PdBa2Ge (P21/m), (001) slab; DFT (PBEsol); surface energy per unit area: 0.35 J m⁻²
TaMg2La2Sr2SbO12 (P1), (001) slab; r2SCAN meta-GGA; surface energy per unit area: 1.35 J m⁻²
MoTa3PtBi11O28 (P1), (1-10) slab; r2SCAN meta-GGA (remark: perhaps lowered by a distortion); surface energy per unit area: 0.70 J m⁻²
TaSrO3 (I4/mcm), (112) slab; r2SCAN meta-GGA; surface energy per unit area: 1.19 J m⁻²
NiPd3Si4 (P21/m), (10-2) surface, no spin; r2SCAN meta-GGA; surface energy per unit area: 1.48 J m⁻²
RaB2O4 (R-3), (0001) slab; r2SCAN+rVV10; surface energy per unit area: 0.57 J m⁻²
Zn2GeTe4 (I-4), (103) slab; r2SCAN meta-GGA; surface energy per unit area: 0.39 J m⁻²
Ni2Zr3Si3 (Cmcm), (041) slab, non-spin-polarized; r2SCAN meta-GGA; surface energy per unit area: 2.12 J m⁻²
GaCsSe2 (C2/c), (130) slab; r2SCAN meta-GGA; surface energy per unit area: 0.16 J m⁻²
Sn2TlMg2As5 (P-4), (210) slab; r2SCAN+rVV10 (remark: may be polar); surface energy per unit area: 0.78 J m⁻²
AlNiLa (P-62m), (21-31) slab, non-spin-polarized; r2SCAN meta-GGA; surface energy per unit area: 1.16 J m⁻²
SnYGe (Cmcm), (111) slab; r2SCAN meta-GGA; surface energy per unit area: 0.83 J m⁻²
Sc3Zr2Ni5Sn5 (Imm2), (150) surface, no spin; r2SCAN meta-GGA; surface energy per unit area: 1.55 J m⁻²
Ca4Ba3H12BrCl (P-6), (11-20) slab; r2SCAN meta-GGA; surface energy per unit area: 0.42 J m⁻²
Sn4AgPd3 (P63/mmc), (21-30) slab; r2SCAN meta-GGA; surface energy per unit area: 0.99 J m⁻²
double perovskite TiMgLa2O6, (100) slab; r2SCAN meta-GGA; surface energy per unit area: 1.32 J m⁻²